Calculated properties

Zr2Si (space group I4/mcm, no. 140), Ni replacing Si, 1-in-8 replacement by DFT-PBEsol → density of states N(E) averaged over approximately EF ± 0.4 eV 0.773 states/eV per atom